Simulation summary

crystal, space group, system, functional, calculated bandgap [eV]
Ga8Se3S5, Cm, -, vdW-DF2, 1.12
Nb3W2Mo, P4mm, "(110) surface, 9.0 Å film", HSE12+SOC, 0.00
Sr5AgO6, "C2/m, No. 12", "(010)-oriented surface, 15.8 Å thin film", HSEsol, 0.00
CuAgHgSiSe2Te2, "Aem2, No. 39", -, r2SCANh, 1.20
FePt5Zn4, "P4/mmm, No. 123", "(110)-oriented surface, 4.0 Å thin film", PBEsol+DMFT, 0.00
Cd5S2Se3, "C2, No. 5", "(100)-oriented surface, 18.9 Å thin film", HSE, 1.52
Ge2SnTe4, "C2/m, No. 12", "(110)-oriented surface, 3.9 Å thin film", r2SCAN+SOC, 0.00
Al4Sb3P, "Imma, No. 74", -, HSE, 1.31
MnCo3Al4, P4/mmm, "(110) surface, 4.0 Å film", HSEsol, 0.00
FePd3Cu, "Cmcm, No. 63", "(100)-oriented surface, 3.9 Å thin film", HSE, 0.00
TaTi2Si3, "P2/m, No. 10", "(100)-oriented surface, 8.4 Å thin film", GGA-PBEsol, 0.00
AuCuSeS3, "P21/m, No. 11", "(001)-oriented surface, 7.6 Å thin film", HSE03+SOC, 1.32
Zr8Sn, -, "(110) surface slab, ~14 Å thick ({100} of the parent cubic lattice), outermost Zr replaced by Hf", HSEsol, 0.00
LaZr2Ga2, I4/mmm, "(100) surface, 6.4 Å film", HSE, 0.00
MoNi3, P63/mmc, "(10-10) surface, 13.0 Å film", HSE, 0.00
CrCo2Ge Heusler alloy, -, -, LDA+SOC, 0.00